DFT results

tetragonal TiCrN(100) surface [P4/nmm, no. 129], 4.4 Å film / PBEsol (remark: doubtful) / mean NN distance: 1.933 angstrom / extent of the slab's atomic coordinates along the surface normal: 2.959 angstrom / shortest nearest-neighbor distance: 1.876 angstrom
tetragonal YScSb(100) surface [P4/nmm, no. 129], 8.6 Å film / r2SCAN / mean NN distance: 3.052 angstrom / extent of the slab's atomic coordinates along the surface normal: 6.703 angstrom / shortest nearest-neighbor distance: 3.003 angstrom
ε-Cu3Sn [Pmmn], (001) surface, 9.6 Å film / r2SCAN / mean NN distance: 2.571 angstrom / extent of the slab's atomic coordinates along the surface normal: 8.122 angstrom / shortest nearest-neighbor distance: 2.481 angstrom
SrS (strontium monosulfide), (001) slab, about 15 Å thick, with Pb for the outermost Sr / PBEsol / mean NN distance: 2.864 angstrom / thickness between the outermost atoms: 11.74 angstrom / nearest-neighbour separation between a substitutional atom and the host film: 2.824 angstrom
Sc2O, (101) slab, about 12 Å thick, with Ga for the outermost Sc / PBEsol / mean NN distance: 2.104 angstrom / thickness between the outermost atoms: 10.73 angstrom / nearest-neighbour separation between a substitutional atom and the host film: 2.245 angstrom
tetragonal LaRu2GeSi(100) surface [I4mm, no. 107], 8.5 Å film / r2SCAN / mean NN distance: 2.515 angstrom / extent of the slab's atomic coordinates along the surface normal: 6.539 angstrom / shortest nearest-neighbor distance: 2.316 angstrom
trigonal LaCu2P2(10-11) surface [P-3m1, no. 164], 12.1 Å film / r2SCAN / mean NN distance: 2.440 angstrom / extent of the slab's atomic coordinates along the surface normal: 9.615 angstrom / shortest nearest-neighbor distance: 2.251 angstrom
monoclinic ScVO4 (scandium orthovanadate) [P2/c, no. 13], (010) facet, 10.4 Å film / r2SCAN / mean NN distance: 1.798 angstrom / extent of the slab's atomic coordinates along the surface normal: 9.640 angstrom / shortest nearest-neighbor distance: 1.678 angstrom
tetragonal Ti3Fe4Ga(110) surface [P4/mmm, no. 123], 4.1 Å film / PBEsol (remark: doubtful) / mean NN distance: 2.394 angstrom / extent of the slab's atomic coordinates along the surface normal: 3.001 angstrom / shortest nearest-neighbor distance: 2.368 angstrom
Fe3PtPd2 [Pmmm], (110) surface, 8.7 Å film / PBEsol / mean NN distance: 2.582 angstrom / extent of the slab's atomic coordinates along the surface normal: 6.492 angstrom / shortest nearest-neighbor distance: 2.558 angstrom
rhombohedral CsAcSSe(11-20) surface [R3m, no. 160], 4.5 Å film / HSE06 / mean NN distance: 2.979 angstrom / extent of the slab's atomic coordinates along the surface normal: 3.037 angstrom / shortest nearest-neighbor distance: 2.799 angstrom
rhombohedral La2CoSi(11-20) surface [R3m, no. 160], 8.1 Å film / r2SCAN / mean NN distance: 2.523 angstrom / extent of the slab's atomic coordinates along the surface normal: 6.428 angstrom / shortest nearest-neighbor distance: 2.321 angstrom
AgP2F12 [P-1], sheet, 2 layers / r2SCAN+D3(BJ) / mean NN distance: 1.651 angstrom / thickness between the outermost atoms: 14.62 angstrom / average layer spacing d_avg: 7.900 angstrom
rhombohedral RuTlF6(11-20) surface [R-3m, no. 166], 3.9 Å film / HSE06 / mean NN distance: 1.984 angstrom / extent of the slab's atomic coordinates along the surface normal: 2.581 angstrom / shortest nearest-neighbor distance: 1.855 angstrom
orthorhombic NbRu2NiAl2(010) surface [Amm2, no. 38], 8.4 Å film / r2SCAN / mean NN distance: 2.545 angstrom / extent of the slab's atomic coordinates along the surface normal: 6.473 angstrom / shortest nearest-neighbor distance: 2.475 angstrom
tetragonal Ta4In(001) surface [I4/m, no. 87], 5.2 Å film / r2SCAN / mean NN distance: 2.774 angstrom / extent of the slab's atomic coordinates along the surface normal: 4.066 angstrom / shortest nearest-neighbor distance: 2.696 angstrom